[r2SCAN] amorphous In-Ga oxide (In:Ga = 1:2), O atom (bonded to 2 In and 1 Ga; 3.44 Å from the defect) at an O vacancy holding one H (charge -1; as H on metal; the missing O was bonded to 3 Ga; nearest metals Ga at 2.0 Å, Ga at 2.0 Å, Ga at 2.6 Å, In at 3.2 Å and Ga at 3.3 Å) (remark: such values missed their lab check; a learned potential made the glass; metals trap two of the electrons, and in HSE06 such forms are almost never as stable as charge +1): electric quadrupole coupling constant C_Q of the O-17 nucleus = 5.33 MHz, quadrupolar asymmetry = 0.56
[r2SCAN] amorphous multicomponent oxide with In, Ga and Zn cations in a mole ratio of 1:2:1, O atom (bonded to 2 In, 1 Ga and 1 Zn; 3.27 Å from the defect) at interstitial H (charge -1; as H on metal; nearest metals Zn at 1.7 Å, Ga at 1.9 Å, Zn at 2.4 Å, Ga at 2.5 Å and In at 3.4 Å) (remark: such values missed their lab check; a learned potential made the glass; usually not the lowest form at this charge; the sign means little, as η is near 1): electric quadrupole coupling constant C_Q of the O-17 nucleus = -2.96 MHz, quadrupolar asymmetry = 0.96
[r2SCAN] amorphous multicomponent oxide with In, Ga and Zn cations in a mole ratio of 3:2:1, O atom (bonded to 1 In and 3 Zn; 3.23 Å from the defect) at an O vacancy with one H 6.8 Å away (charge +1; as H on metal; the missing O was bonded to 2 In, 1 Ga and 1 Zn; the metals nearest to the vacant site are Zn at 1.9 Å, In at 1.9 Å, Ga at 2.3 Å, In at 2.5 Å and In at 3.4 Å) (remark: such values missed their lab check; a learned potential made the glass; includes a lasting rearrangement of the glass): electric quadrupole coupling constant C_Q of the O-17 nucleus = -2.79 MHz, quadrupolar asymmetry = 0.65
[HSE06 on r2SCAN geometries] non-crystalline Ga-Zn oxide of metal composition Ga:Zn = 1:5, O atom (bonded to 1 Ga and 3 Zn; 2.83 Å from the defect) at interstitial H (charge -1; as H on metal; nearest metals Zn at 1.6 Å, Zn at 1.7 Å, Ga at 3.3 Å, Zn at 3.4 Å and Zn at 3.5 Å) (remark: such values missed their lab check; a learned potential made the glass; usually not the lowest form at this charge; includes a lasting rearrangement of the glass): electric quadrupole coupling constant C_Q of the O-17 nucleus = -3.02 MHz
[HSE06 on r2SCAN geometries] non-crystalline In-Zn oxide of metal composition In:Zn = 1:3, O atom (bonded to 1 In and 3 Zn at 1.95 to 2.14 Å), defect-free, quenched sample 6 (remark: such values missed their lab check; a learned potential made the glass): electric quadrupole coupling constant C_Q of the O-17 nucleus = -2.61 MHz
[LAK on r2SCAN geometries] non-crystalline In-Zn oxide of metal composition In:Zn = 1:5, O atom (bonded to 4 Zn; 3.05 Å from the defect) at an O vacancy holding one H (charge -1; as H on metal; the missing O was bonded to 1 In and 3 Zn; nearest metals Zn at 1.9 Å, Zn at 2.0 Å, Zn at 2.1 Å, In at 2.6 Å and Zn at 3.1 Å) (remark: such values missed their lab check; a learned potential made the glass; metals trap two of the electrons, and in HSE06 such forms are almost never as stable as charge +1): electric quadrupole coupling constant C_Q of the O-17 nucleus = -1.72 MHz
[LAK on r2SCAN geometries] amorphous multicomponent oxide with In, Ga and Zn cations in a mole ratio of 5:1:6, O atom (bonded to 1 In, 1 Ga and 1 Zn; to 1 In, 1 Ga and 2 Zn without the defect; 2.72 Å from the defect) at an O vacancy holding two H (charge 0; as two H on metals; the missing O was bonded to 4 Zn; nearest metals Zn at 1.9 Å, Zn at 1.9 Å, Zn at 1.9 Å, Zn at 2.2 Å and Ga at 3.5 Å) (remark: such values missed their lab check; a learned potential made the glass): electric quadrupole coupling constant C_Q of the O-17 nucleus = 4.48 MHz
[r2SCAN] non-crystalline In-Ga oxide of metal composition In:Ga = 3:1, O atom (bonded to 3 In and 1 Ga at 1.98 to 2.26 Å), defect-free, quenched sample 6 (remark: such values missed their lab check; a learned potential made the glass): electric quadrupole coupling constant C_Q of the O-17 nucleus = -2.47 MHz, quadrupolar asymmetry = 0.79